Q: What does r2SCAN+rVV10 give for the palladium niobium sulfide PdNb2S6 in C2/m, monoclinic (external pressure of 0.5 GPa)?
A: The electronic density of states near the Fermi level (within about 0.2 eV) is 0.142 states/eV per atom.